Calculated properties

surface step CHCHCHCHC(ads) → CHCHCHC(ads) + CH(ads) on CsCl-structured RuSi(110) with mixed Ru/Si termination
functional: harmonic transition-state theory on r2SCAN+rVV10//rev-vdW-DF2
remark: the same calculation in rev-vdW-DF2 missed its lab check on barriers; a lower minimum than the products' lies just after the saddle
log10(k_rev/s⁻¹) at 300 °C, per site at unit coverages: 8.3

gaseous (tert-butylimido)tris(diethylamido)niobium (Nb(NtBu)(NEt2)3), N atom (bonded to C and Nb), isolated molecular species
functional: r2SCAN ΔSCF on r2SCAN+rVV10 geometries
remark: its lab check passed, but lacked some of these elements
N 1s CEBE (vs. vacuum, calibrated to one measured line): 401.62 eV
N 1s BE shift from N with 3 bonded H neighbors in NH₃ vapor: -3.90 eV
N 1s binding-energy shift excluding final-state relaxation, relative to N coordinated to 3 H in gaseous NH₃: -0.81 eV
final-state component ΔE_final of the N 1s shift from N bonded to 3 H in NH₃ gas: -3.09 eV

wurtzite GaN, defect pair of silicon on the gallium site and interstitial nitrogen, q = 0
functional: r2SCAN meta-GGA
mean Bader charge per atom for 2 N atoms lying 3.3 Å from the defect center: -1.61 e
Bader atomic charge at a single Ga site (distance to defect centre: 3.6 Å): 1.62 e
mean Bader charge per atom for 2 Ga atoms lying 3.8 Å from the defect center: 1.61 e
mean Bader charge per atom for 2 N atoms lying 4.6 Å from the defect center: -1.62 e

amorphous InGaZnO4 (cooled at 270 K/ps), O atom (bonded to 3 In and 1 Zn; 3.20 Å from the defect) at an O vacancy holding one H (charge -1; as H on metal; the missing O was bonded to 1 In, 1 Ga and 1 Zn; nearest metals Zn at 1.6 Å, In at 2.0 Å, Ga at 2.5 Å, Zn at 3.1 Å and Zn at 3.5 Å)
functional: r2SCAN meta-GGA
remark: such values missed their lab check; a learned potential made the glass; it may ionize in a larger cell; metals trap two of the electrons, and in HSE06 such forms are almost never as stable as charge +1; includes a lasting rearrangement of the glass
¹⁷O NMR quadrupolar coupling parameter C_Q: -1.47 MHz
asymmetry η_Q of the quadrupole coupling tensor: 0.59

the gas-phase dissociative ionization e⁻ + WOCl4 → WOCl3 + Cl⁺ + 2 e⁻
functional: r2SCAN-D4//ωB97X-D3(BJ)
remark: not checked against measurements
thermochemical threshold E_th(0 K): 16.18 eV

Al in fcc Ir (at the Σ3 (111)[1-10] coherent twin STGB), solute in place of Ir, solute density per area 3.12 nm⁻²
functional: r2SCAN + Landauer transport
remark: this method missed its lab check on pure metals' clean boundaries; may not be converged
added area-specific resistance vs. the undoped boundary: 0.283 fΩ m²
resistance–area product (RA): 0.381 fΩ m²
average reflection probability R: 41.8 %
specific Landauer conductance (per unit area): 1.098 ×10¹⁵ S/m²

interstitial Li in amorphous Al₂SiO₅, E_F − E_VBM = E_g/2
functional: r2SCAN meta-GGA
remark: not checked against measurements; a learned potential made the glass
thermodynamically stable charge state: 1 e

C1 Ti1 (space group #225), cobalt on the titanium site
functional: optB86b-vdW on r2SCAN geometries
remark: not checked against measurements
defect formation energy of dissolved Co, chemical potentials fixed by bulk Co and bulk Ti: 4.17 eV

gaseous HNO3, name: nitric acid
functional: r2SCAN-D4//ωB97X-D3(BJ)
remark: this method's mean absolute error is over its lab check's limit
VIE: 12.09 eV

gas-phase dissociation TaMe3 → TaMe2 + CH3
functional: CCSD(T)//ωB97X-D3(BJ)
remark: not checked against measurements; a ground state's spin is unsure; spin-contaminated
BDE(0 K): 3.10 eV

Mo2C (space group Pbcn), interstitial H, most stable site, H next to 6 Mo and 2 C
functional: r2SCAN meta-GGA
lowest of the three local vibrational mode energies of H (host atoms fixed): 69 meV
energy quantum of the second-highest of the three localised hydrogen vibrations with the host held fixed: 77 meV
energy of the highest of the three local vibrational modes of H in a frozen host lattice: 136 meV

thallium-doped silicon (Fd-3m) with a substitutional dopant concentration of 7.7×10²⁰ cm⁻³ (1.56 at.%), neutral dopants in a periodic supercell, undoped r2SCAN lattice parameters, without SOC
functional: HSE06 on r2SCAN geometries
remark: not checked against measurements
impurity scattering potential for holes (rms matrix element times cell volume) at q = 0.58 Å⁻¹ and 0.29 eV from the valence band edge: 150 eV Å³

thermal ALD NiAl film deposited by pulsing Ni(Me-amd)2 first, AlI₃ second and H₂ third onto NiAl(110) terminated by both Al and Ni, doses: 10 Pa for 2 s then 100 Pa for 10 s then 100 Pa for 10 s, with 5 s purges, Me-amd: N,N'-dimethylacetamidinate
functional: a mean-field microkinetic model on r2SCAN+rVV10//rev-vdW-DF2 (worse than guessing on published processes)
remark: this model missed its lab check; growth from the precursor alone may be false; the precursor already loosens a ligand as it lands; the model has no sink for the precursor's carbon, so any that stays limits growth; unlimited, CVD-like growth from an endless supply of gas, off the film's composition, with solid C favoured
net growth per cycle (GPC) of Al at 400 °C: 4.4 atoms/nm²
net growth per cycle (GPC) of Ni at 400 °C: 12 atoms/nm²

amorphous oxide with a metal composition of In:Ga:Zn = 2:1:1, O atom (bonded to 3 In and 1 Ga at 1.99 to 2.44 Å), quenched structure 3, no defects
functional: r2SCAN with semicore states
remark: such values missed their lab check; a learned potential made the glass
¹⁷O NMR quadrupolar coupling parameter C_Q: -2.54 MHz

Ca/Ta co-substituted rutile TiO₂ (1 Ca and 2 Ta per 8 f.u., each replacing one Ti), lowest-energy configuration in the search, zero-stress geometry, symmetry Cm, a ≤ b along the parent rutile axes
functional: DFT-LDA
remark: not checked against measurements
unit-cell dimension a: 4.664 angstrom
lattice constant b: 4.664 angstrom
cell length c: 3.021 angstrom
volume per formula unit: 32.85 Å^3
maximum absolute deviation of the lattice angles α, β, γ from 90°: 1.3 degrees

Au (space group #225), substitutional Co solute on the Au site at a coherent (111) twin boundary
functional: r2SCAN meta-GGA
remark: not checked against measurements; an electronic state is unsure
segregation energy at the site closest to the fault plane (negative = bound): 0.067 eV
minimum segregation energy among sites near the fault, negative if attractive: 0.012 eV

the gas-phase dissociation VO(OiPr)3⁻ → VO(OiPr)2⁻ + OiPr
functional: ωB97M-V//ωB97X-D3(BJ)
remark: not checked against measurements
energy of dissociation at 0 K: 3.88 eV

gaseous triphenylbismuth (BiPh3), C atom (bonded to H and 2 C; the highest in binding energy of 3 such; one of 3 alike), isolated molecular species
functional: r2SCAN ΔSCF on r2SCAN+rVV10 geometries
remark: its lab check passed, but lacked some of these elements
C 1s CEBE (vs. vacuum, calibrated to one measured line): 289.91 eV
C 1s BE shift from C with 4 bonded H neighbors in CH₄ vapor: -0.93 eV
C 1s binding-energy shift excluding final-state relaxation, relative to C coordinated to 4 H in gaseous CH₄: 0.74 eV
final-state component ΔE_final of the C 1s shift from C bonded to 4 H in CH₄ gas: -1.67 eV

clean ruthenium (0001) surface, reaction NiCp2 → C10H9Ni* + H* (by C-H scission; NiCp2 = bis(cyclopentadienyl)nickel), 1.01 nm² periodic slab model
functional: RPBE//r2SCAN+rVV10
remark: not checked against measurements
ΔE, separated reactants → adsorbed products, annealed surface: -1.16 eV

F on O's site in amorphous In-Ga-Zn oxide (In:Ga:Zn = 1:4:1), charge +1, as a fluoride ion, with F bonded to Ga at 1.89 Å, Ga at 1.98 Å
functional: r2SCAN meta-GGA
remark: a learned potential made the glass
harmonic frequency of the defect's highest localized mode with the host clamped: 481 cm^-1
net atomic charge of that F from Bader analysis: -0.80 e

surface V_Al on Ru₂Al₃(112) (Os₂Al₃ prototype, Al/Ru termination), most stable bulk-truncated termination
functional: r2SCAN meta-GGA
remark: not checked against measurements; this ideal face wouldn't be stable in equilibrium; uses lower magnetic states in which it wasn't relaxed
Vineyard attempt frequency along [-110]: 53 THz
imaginary frequency of the transition state for diffusion along [-110] (absolute value): 2.7 THz

free pair of neutral hydrogen and hafnium atoms, putative electronic ground state
functional: scalar-relativistic r2SCAN
highest occupied molecular orbital energy at a separation of 1.3 Å: -3.35 eV
highest occupied molecular orbital energy at a separation of 1.4 Å: -3.39 eV

(100)-oriented Si₀.₅Ge₀.₅ in the 2×1 dimer reconstruction with one chemisorbed H at every dimer atom, F atom (in F4S, which has no bond to the surface; bonded to S; F-S 1.69 Å; one of 2 alike) of reacted SF6 (split into F4S (with no bond to the surface) and 2 × F (on Si)), adsorption density 0.82 nm⁻²
functional: HSE06 ΔSCF on r2SCAN+rVV10 geometries
remark: its lab check passed, but had no case like this; one random arrangement of the alloy; other products may be lower; less sure, as electrons probably drifted into a level that the hole pulls down
F 1s core-electron binding energy (CEBE) from the adsorbate-free substrate's vacuum level on a scale anchored to one measured line: 690.55 eV

w-Al₀.₆₇Sc₀.₃₃N:(Si,C) with Si substituting 8.33% of cations and C substituting 8.33% of anions, unstressed single-domain crystal, disorder represented by a single Al₂₈Sc₁₆Si₄C₄N₄₄ quasirandom cell
functional: HSE06 hybrid DFT
remark: not checked against measurements
e33: 2.80 C/m2
e31: -0.78 C/m2
e15: -0.21 C/m2
e31,f: -2.54 C/m2